Q: What does PBEsol give for O at 15.8 atoms per nm² sandwiched by CsCl-type IrAl(110) on either side (stacking from bottom to top, close-packed rows parallel) (remark: the same calculation in r2SCAN missed its lab check; an idealized interface; the parted faces rebuild; a lower structure may exist)?
A: The minimum work of separation is 1.49 J m⁻².